First-principles data

monoclinic ZrO2, F_O, charge 0, spin 1/2, on the O site with 3 Zr at a mean 2.09 Å, about C1 symmetry, nucleus: Zr with 7 O at 2.06 to 2.29 Å, 5.73 Å from the atom with the most spin by PBEsol on HSE06 geometries (remark: not checked against measurements) -> quadrupole interaction constant eQV_zz/h for zirconium-91 -23.8 MHz